DFT results

## aqueous Si–N cleavage in a silicon nitride cluster model (ring Si(NH2)2NH(SiH2NH)2, site Si(NH2)2-NH, etchant H3PO4), microsolvated by 3 extra waters, 1 mol/L etchant, associative route
ωB97M-V/SMD//B3LYP-D4 results
remark: this method missed its lab check
electronic energy of the reactant complex relative to the separated reactants: -78.5 kJ/mol
electronic energy of the first transition state relative to the separated reactants (Si-O forms): -70.2 kJ/mol
electronic energy of the first intermediate relative to the separated reactants (adduct): -98.9 kJ/mol
electronic energy of the second transition state relative to the separated reactants (H transfer): -95.0 kJ/mol
electronic energy of the second intermediate relative to the separated reactants (adduct): -134.5 kJ/mol
electronic energy of the third transition state relative to the separated reactants (Si-N breaks): -114.1 kJ/mol

## aqueous-phase scission of the silicon–oxygen bond in Si(OSiH3)2Cl-OSiH3 (a molecular model for SiO2) by H3PO4, microsolvated by 3 extra waters, 1 mol/L etchant, associative route
ωB97M-V/SMD//B3LYP-D4 results
remark: this method missed its lab check
electronic energy of the reactant complex relative to the separated reactants: -42.2 kJ/mol
electronic energy of the first transition state relative to the separated reactants (Si-O forms): -29.5 kJ/mol
electronic energy of the intermediate relative to the separated reactants (adduct): -44.2 kJ/mol
electronic energy of the second transition state relative to the separated reactants (Si-O breaks and H transfer): 1.3 kJ/mol
electronic energy of the product complex relative to the separated reactants: -27.3 kJ/mol

## breaking of the W-O bond in a cluster model of WO3, WO2(OH)-OWO2OH, on reaction with F⁻ in the aqueous phase, microsolvated by 3 extra waters, 1 mol/L etchant, metal binds the entering ligand first
ωB97M-V/SMD//B3LYP-D4 results
remark: this method missed its lab check; includes the metal's uptake of water; the metal may hold too few waters; forms with a further bridge, which can be much lower, were left out
electronic energy of the reactant complex relative to the separated reactants: -106.4 kJ/mol
electronic energy of the first transition state relative to the separated reactants (W-F forms and H transfer): -88.9 kJ/mol
electronic energy of the first intermediate relative to the separated reactants (with the bond whole and a new group other than water on the metal): -154.4 kJ/mol
electronic energy of the second transition state relative to the separated reactants (H transfer): -119.7 kJ/mol
electronic energy of the second intermediate relative to the separated reactants (with the bond whole and a new group other than water on the metal): -129.2 kJ/mol
electronic energy of the third transition state relative to the separated reactants (W-O breaks): -111.1 kJ/mol

## the aqueous cleavage of the Si-O bond of Si(OH)3-OSiH3 (a cluster model of SiO2) by H2O2 (keeping its O-O bond), 3 further explicit waters, etchant at 1 mol/L, associative path
ωB97M-V/SMD//B3LYP-D4 results
remark: this method missed its lab check
electronic energy of the reactant complex relative to the separated reactants: -44.5 kJ/mol
electronic energy of the first transition state relative to the separated reactants (Si-O forms and H transfer): 7.0 kJ/mol
electronic energy of the intermediate relative to the separated reactants (adduct): 7.2 kJ/mol
electronic energy of the second transition state relative to the separated reactants (Si-O breaks and H transfer): 31.0 kJ/mol
electronic energy of the product complex relative to the separated reactants: -17.7 kJ/mol

## the aqueous cleavage of the Si-Sn bond of SiH2(OH)-SnH3 (a cluster model of SiGeSn) by HF, 3 further explicit waters, etchant at 1 mol/L, associative path
ωB97M-V/SMD//B3LYP-D4 results
remark: this method missed its lab check
electronic energy of the reactant complex relative to the separated reactants: -30.7 kJ/mol
electronic energy of the first transition state relative to the separated reactants (Si-F forms and 2 H transfers): -0.8 kJ/mol
electronic energy of the first intermediate relative to the separated reactants (adduct): -6.1 kJ/mol
electronic energy of the second transition state relative to the separated reactants (2 H transfers): -4.6 kJ/mol
electronic energy of the second intermediate relative to the separated reactants (adduct): -48.5 kJ/mol
electronic energy of the third transition state relative to the separated reactants (Si-Sn breaks and H transfer): -4.1 kJ/mol

## Ge(SiH3)3-H + OH⁻ (aqueous Ge-H cleavage, SiGe cluster model), 3 extra explicit H2O, [etchant] = 1 M, direct route, no adduct
ωB97M-V/SMD//B3LYP-D4 results
remark: this method missed its lab check
electronic energy of the reactant complex relative to the separated reactants: -22.8 kJ/mol
electronic energy of the transition state relative to the separated reactants (2 Ge-O bonds form, Ge-H breaks and H transfer): 81.2 kJ/mol
electronic energy of the product complex relative to the separated reactants: -2.7 kJ/mol

## breaking of the Ge-Si bond in a cluster model of SiGe, GeH3-SiH3, on reaction with F⁻ in the aqueous phase, 3 extra explicit H2O, [etchant] = 1 M, direct route, no adduct
ωB97M-V/SMD//B3LYP-D4 results
remark: this method missed its lab check
electronic energy of the reactant complex relative to the separated reactants: -19.0 kJ/mol
electronic energy of the first intermediate relative to the separated reactants (with the bond broken and a new group on the center): 105.0 kJ/mol
electronic energy of the second intermediate relative to the separated reactants (with the bond broken and a new group on the center): 99.9 kJ/mol
electronic energy of the third transition state relative to the separated reactants (H transfer): 116.6 kJ/mol
electronic energy of the product complex relative to the separated reactants: -3.4 kJ/mol

## the aqueous cleavage of the Al-Sb bond of Al(OH)2(H2O)-SbH2 (a cluster model of AlSb) by acid hydrolysis with H3O⁺, 3 further explicit waters, etchant at 1 mol/L, hydrolysis
ωB97M-V/SMD//B3LYP-D4 results
remark: this method missed its lab check; includes the metal's uptake of water; the metal may hold too few waters
electronic energy of the reactant complex relative to the separated reactants: -81.6 kJ/mol
electronic energy of the first transition state relative to the separated reactants (Al-Sb breaks): -50.2 kJ/mol
electronic energy of the intermediate relative to the separated reactants (with the bond broken and no new group other than water on the metal): -48.1 kJ/mol
electronic energy of the second transition state relative to the separated reactants (H transfer): -44.0 kJ/mol
electronic energy of the product complex relative to the separated reactants: -136.9 kJ/mol